formula & system & method & remark & (0/2−) defect level below the bottom of the conduction band [eV] & (0/2−) defect level above the top of the valence band [eV] \\
\hline
interstitial O in amorphous InGaZnO$_4$ (cooling rate of 3 × 10¹² K/s) & peroxo site, q = 0 geometry: d(O–Ga) = 2.02 Å, d(O–In) = 2.22 Å, d(O′–In) = 2.16 and 2.24 Å & HISS & a learned potential made the glass; not checked against measurements, and a related check on crystals missed; one site in one model & 1.38 & 2.28 \\